Ag3Ni (P6_3/mmc) by DFT-PBEsol => electronic density of states near the Fermi level (within about 0.2 eV) 0.509 states/eV per atom
Cu3GaPd4 (Cmmm), 33% unlike-species pairs, Cmmm ordering by DFT (LDA) => electronic density of states near the Fermi level (within about 0.4 eV) 0.260 states/eV per atom
CaSnBi2O8 (Cmm2) by MACE-MPA-0+D3(BJ) (machine-learned potential) => energy relative to the ordered Cmmm structure 8.261 meV atom⁻¹
N2TeZr2 (Immm) by DFT-PBEsol => isotropic aggregate V_S 2.867 km/s, elastic Debye temperature θ_D 356.8 K
Cl3CsV (P6_3/mmc), biaxial ε_∥ = +1.5%, (0001) plane by hybrid DFT (HSE06) (remark: doubtful: the run may have ended in a false, metastable or unconverged electronic or spin state) => maximum site-projected spin moment 2.095 μB [experimental value: unstrained Cl3CsV (CsNiCl3 type, P63/mmc): ordered moment 1.9 μB (single crystal, for V, extrapolated to 0 K)]
Ba2FeO6Pt (Fm-3m) by SevenNet-0 (machine-learned potential) => mean atomic volume 13 Å3/atom
SeSn (I4/mmm), at the lattice parameters of PbSe by hybrid DFT (HSE06) => theoretical smallest valence-to-conduction band gap at the same k-point 1.333 eV, median photon energy hν for optical transitions 2.776 eV [experimental value: unstrained SeSn (orthorhombic, Pnma): smallest direct gap 1.2 eV (300 K)]
Heusler Co2GaMn, +3.6% biaxial strain parallel to (001), zero out-of-plane strain by DFT (r2SCAN) => electronic density of states near the Fermi level (within about 0.2 eV) 0.852 states/eV per atom, average Fermi velocity 2.250 10⁵ m/s, spin polarisation near the Fermi level -11.94 %, maximum site-projected spin moment 3.010 μB [experimental value: unstrained Co2GaMn (L21, Fm-3m): ordered moment 3 μB (for Mn)]
GaMn2S8Ti3 (R-3m) by PBEsol+DMFT (remark: not the ground state) => largest screened d-shell local moment in the paramagnetic phase 4.275 μB, maximum instantaneous local moment of a d shell 4.346 μB
K3AuS2 (R32) by DFT (r2SCAN) => mean atomic volume 40 Å3/atom
AlMoNb2 (Fm-3m) by DFT (r2SCAN) => a-axis lattice constant 6.452 Å, theoretical density 7.635 g/cc, nearest-neighbor distance averaged over all atoms 2.794 Å
BaHfS4Sr (Cmmm), biaxial ε_∥ = +1%, (001) plane by r2SCAN+SOC (remark: doubtful) => directionally averaged hole effective mass (harmonic mean) 0.903 m0